Calculated properties

ωB97X-D3(BJ) predicts that the reactant complex of the gas-phase protolysis Ga(CH3O)F2 + CH3OH → Ga(CH3O)2F + HF (singlet) has a Ga-F distance (bond that the reaction breaks) of 1.77 Å, a Ga-F Mayer bond order (bond that the reaction breaks) of 0.95, a H-O distance (bond that the reaction breaks) of 0.97 Å, a H-O Mayer bond order (bond that the reaction breaks) of 0.93, a Ga-O distance (bond that the reaction forms) of 2.02 Å and a Ga-O Mayer bond order (bond that the reaction forms) of 0.45.